Calculated properties

| formula | symmetry | case | method | remark | result |
|---|---|---|---|---|---|
| (001) yttrium niobate surface | P2/c, #13 | 10.5 Å film | PBEsol | - | conduction band minimum below the vacuum level 3.73 eV |
| ordered In$_{0.25}$Ga$_{0.75}$Te | P3m1, #156 | Cl$_{Te}$ (site 2 of 4), 6.25% Cl | PBE+rVV10L | doubtful: the moment doesn't fit the electron count, so bands are partly filled on this k-mesh | total spin moment per cell 0.696 μ_B; maximum local spin moment 0.057 μ_B |
| GeSb2Se2Te2 | - | neutral Te-on-Se antisite (3-fold site) in a sheet, 28-atom cell | PBEsol | doubtful | conduction band minimum below the vacuum level 5.20 eV |
| BaSrCuO$_{3}$ | Pmmn, #59 | - | vdW-DF2 | doubtful | maximum local spin moment 0.001 μ_B |
| Fe$_{2}$Co | Fmmm, #69 | - | PBEsol | - | cell parameter a 2.791 Å; b-axis length 3.970 Å; c-axis lattice parameter 11.88 Å; density 8.608 g/cm³; average nearest-neighbor distance 2.416 Å; smallest interatomic separation 2.416 Å |
| SnPtS$_{2}$Se$_{2}$ | C2/m, #12 | two-dimensional crystal, 1 layer | LDA | - | m$_{e}$* 0.50 m_e |
| (010) orthorhombic magnesium germanium nitride surface | Pna2$_{1}$, #33 | 6.6 Å film | PBE | doubtful: it includes the strain energy of another functional's geometry | surface formation energy 1.68 J/m^2 |
| Ga2SeS | - | neutral Ga vacancy (next to 1 Ga and 3 Se) in a sheet, 36-atom cell, from the pure elements | PBE | - | E$_{f}$ 2.42 eV |